Calculated properties

Q: What does r2SCAN-D4/SMD//B3LYP-D4 with 12 explicit outer waters give for the aqueous equilibrium [Sb(OH)3] + C6H6O2 ⇌ [Sb(C6H4O2)(OH)(H2O)] + H2O (ligand, in any protonation state: catecholate) (remark: not checked against measurements, and ωB97M-V/SMD's mean absolute error on binding constants is 1.8 log units)?
A: The logarithm of the equilibrium constant (log_10 K) at 25 °C is 2.2.

Task: estimate the HSE06-D3//r2SCAN+rVV10 result for AlCl3 adsorbed on hydroxylated bixbyite In2O3(111), with 3.4 bridging OH per nm² (coverage 0.56 per nm², intact) (remark: not checked against measurements; at best metastable, as a reacted form is lower in r2SCAN+rVV10).
Answer: adsorption energy using one-half the total energy of free Al₂Cl₆ as the zero -2.71 eV

Q: What does r2SCAN+rVV10 give for Cu/NiAl(110) (single adatom, bare surface) (unreacted with the surface) (remark: this method missed its lab check)?
A: The adsorption energy relative to the isolated gas-phase atom (positive = exothermic) is 3.46 eV.

Q: What does rev-vdW-DF2//r2SCAN+rVV10 give for the reaction O-H* + MoO2Br2 → O-MoO2Br* + HBr on non-crystalline HfO₂ with 6.7 surface OH groups per square nanometer (1.19 nm² supercell) (remark: not checked against measurements; one patch of a glass that a learned potential made)?
A: The energy change of reaction from isolated reactants to adsorbed products is -1.11 eV, the net reaction energy with reactants and products at infinite separation is -0.87 eV and the energy cost of desorbing the volatile by-product is 0.24 eV.

Q: What does r2SCAN+rVV10 give for one N2 molecule in bond-switching model of amorphous SiO₂ at normal density (single-cell bottleneck in a ring containing 8 silicon and 8 oxygen atoms, center-to-nearest-atom distance 2.03 Å in the pristine glass, closest approach 2.52 Å between N and O) (remark: this method missed its lab check on average over such films; the glass is a bond-switching model; the top is approximate, as no saddle converged)?
A: The bottleneck energy of the easiest permeation path through the glass, relative to the permeant in vacuum is 0.98 eV, the E_TS − E_min for diffusion (TS: highest point of the easiest path through the glass, min: lowest-energy site) is 1.26 eV and the ZPE correction to the activation energy of permeation is 0.05 eV.

Q: What does CCSD(T)//PBE0-D3(BJ) give for the gas-phase reaction MgFCl → MgCl + F (remark: not checked against measurements)?
A: The bond dissociation enthalpy at 298 K is 579.9 kJ/mol.

Task: estimate the HSE06 ΔSCF on r2SCAN+rVV10 geometries result for a Cl atom (bonded to Si of the surface) of reacted SiH2Cl2 (split into ClH2Si (on N and Si) and Cl (on Si)) on bare (0001)-oriented β-Si₃N₄ surface (adsorption density 0.67 nm⁻²) (remark: not checked against measurements; the surface is metastable, as it has a lower form; other products may be lower).
Answer: Cl 2p3/2 binding energy minus that of Cl bonded to Si in gaseous SiH₂Cl₂ -1.32 eV

Task: estimate the r2SCAN with half a core hole result for an O atom (neighbours Ga at 1.95 Å (which has 4 O), Zn at 2.09 Å (4 O), In at 2.13 Å (5 O), In at 2.28 Å (6 O); 2.47 Å from the defect) at an O vacancy (charge +2; the missing O was bonded to 3 In; nearest metals In at 2.2 Å, In at 2.9 Å, In at 3.0 Å, Zn at 3.1 Å and Ga at 3.6 Å) in amorphous In-Ga-Zn oxide (In:Ga:Zn = 2:1:2) (1 eV broadening, energy scale calibrated to ZnO's measured peak) (remark: not checked against measurements; a learned potential made the glass).
Answer: σ_peak (O K-edge absorption, 1st of 2 peaks) 1.12 Mb and oxygen K-edge photoabsorption cross section at peak 2 of 2 1.32 Mb

Task: estimate the r2SCAN on HSE06 geometries result for a Fe dopant on a Zr site (FeZr) in monoclinic ZrO₂ (space group P2₁/c, no. 14) (charge +2, spin 3, about C1 symmetry, nucleus: O with 1 Fe at 1.85 Å and 2 Zr at 2.11 Å, 1.85 Å from the atom with the most spin).
Answer: ¹⁷O NQCC -4.33 MHz and net unpaired spin inside the atomic Voronoi polyhedron 0.054 electrons

Q: What does r2SCAN+rVV10 give for the reaction Si-O + H2 → Si-H + H-O of one molecule with one Si-O bond in SiO₂ glass with six Si atoms per OH group (represented by Si₃₆O₇₅H₆) (at a single typical bond 1.61 Å long, where the attacked silicon has 4 Si–O bonds and the leaving oxygen has 2 O–Si bonds 157° apart, ahead of the molecule's arrival) (remark: the glass is a bond-switching model)?
A: The Bader atomic charge Q of the attacked silicon centre is 3.28 e and the partial charge (Bader) on the leaving O is -1.63 e.

Q: What does PBEsol ΔSCF on r2SCAN+rVV10 geometries give for a C atom (bonded to 3 H and C; 0.9 Å above the adsorbate-free surface's top heavy atom) of intact adsorbed Si(OEt)4 on bare amorphous InGaZnO4 (coverage 0.86 per nm²) (remark: not checked against measurements; one small patch, and a learned potential made the glass; at best metastable, as a reacted form is lower)?
A: The core-level C 1s binding-energy shift (relative to C bonded to 3 H and C in gaseous Si(OEt)4) is 0.18 eV.

Q: What does ωB97M(2)//PBE0-D3(BJ) give for the gas-phase reaction cyclo[C(CH2)CHCHCHCH] → cyclo[C(CH2)CHCCHCH] + H (remark: not checked against measurements)?
A: The Δ_rH(298 K) is 489.8 kJ/mol.